Simulation summary

With DFT-PBEsol, we obtain for HfTaNbN3 (I4mm) a volume of 10.8 Å^3/atom.

Calculations on AlB2-type hafnium diboride with DFT (LDA) yield an electronic density of states near the Fermi level (within about 0.4 eV) of 0.087 states/eV per atom.

Calculations on B2 AgCd (at 6 GPa) with DFT-r2SCAN yield an electronic density of states near the Fermi level (within about 0.2 eV) of 0.234 states/eV per atom, an average Fermi velocity of 15.36 10⁵ m/s, an orientationally averaged unscreened plasma frequency of 9.545 eV and a product of resistivity and electron mean free path, averaged over directions of 8.764 10⁻¹⁶ Ω m².

With DFT-PBEsol, we obtain for ordered Cd0.5Zn0.5Te (R3m) a computed direct gap E_g,dir of 0.702 eV.